At the HSE06-D3(BJ)//r2SCAN+rVV10 with a CCSD(T) cluster correction level, the etch step (*O)3SiF + H2O(g) → (*O)2SiF(OH) + *OH (H2O breaking the Si-O back bond) on α-cristobalite SiO2(101) with a surface F concentration of 4.9 × 10¹⁴ atoms/cm² (simulation cell of 1.63 nm²) (remark: r2SCAN+rVV10 missed its lab check on barriers) shows an activation barrier (from the adsorbed state) of 1.47 eV, a transition-state energy (relative to the separated reactants) of 1.21 eV, a reverse barrier of 0.74 eV and an overall barrier (largest rise from any state to a later one) of 1.47 eV.
According to HSE06-D3(BJ)//r2SCAN+rVV10, the reaction GeH3CH3(g) → GeH2CH3* + H* (dissociative adsorption) at two bonded surface atoms (bare Si and bare Si) on hydrogen-passivated silicon (110) surface outside the reaction site (A = 1.25 nm² per surface cell) (remark: r2SCAN+rVV10 missed its lab check on barriers) has an activation barrier (from the adsorbed state) of 0.41 eV, a transition-state energy (relative to the separated reactants) of -0.25 eV, a reverse barrier of 2.29 eV and an overall barrier (largest rise from any state to a later one) of 0.41 eV.
According to rev-vdW-DF2//r2SCAN+rVV10, the reaction SiHCl* → SiCl* + H* (decomposition of an adsorbed fragment; the group's H moves to a surface Ge atom that is bonded to its site) bridging neighbouring atoms of two dimers in one row (Ge and Ge) on otherwise bare Si(001)-2×1 with a single-atomic-layer Ge termination (A = 2.36 nm² per surface cell) (remark: r2SCAN+rVV10 missed its lab check on barriers; a state with two lone dangling bonds may have a lower, spin-polarized form) has an activation barrier (from the start of the path) of 0.90 eV and a reverse barrier of 0.78 eV.